Computed values

Compound	Symmetry	System	Method	Remark	Result	measured
B1 vanadium carbide(001)	-	4.2 Å film	DFT (PBE)	-	surface energy 1.39 J/m2	VC (Fm-3m): mean surface energy = 1.35 J/m²
InTe	Fm-3m	(001) surface, 12.6 Å film	r2SCAN+SOC	-	density of states within about 0.2 eV of the Fermi level 0.399 states/eV per atom	-
ε-HfH2	I4/mmm	(100) surface, 6.9 Å film	LDA (VWN)	-	theoretical band gap 0.00 eV	-
NbW2MoS8	Pmm2	neutral oxygen interstitial, 24-atom cell	PBE+D3(BJ)	doubtful	density of states within about 0.4 eV of the Fermi level 0.268 states/eV per atom	-
zinc-blende GaP	F-43m	Ge substituting for P, 6.25% Ge	DFT (PBEsol)	-	lattice constant a 5.453 Å; mean distance from the doped site to its 4 nearest neighbours 2.397 Å; change in volume per atom 0.772 %	-
ScPd5I2	I4/mmm	-	PBE+D3(BJ)	-	lattice constant a 4.046 Å; lattice constant c 19.52 Å; density 8.633 g/cm³; mean distance to the nearest neighbour 2.735 Å; mean spacing of the layers 9.761 Å	-
silica(010)	Cc	13.2 Å film	Tersoff (force field)	-	surface energy 1.64 J/m2	SiO2 (amorphous): mean surface energy = 0.259 J/m² (296 K, surface enthalpy, dried precipitated silica gel, heat of solution calorimetry)
ordered K0.5Na0.5Li3PbO4	P1	-	DFT-LDA	-	theoretical widest gap near the Fermi level 1.797 eV; theoretical gap between filled and empty levels 1.558 eV	-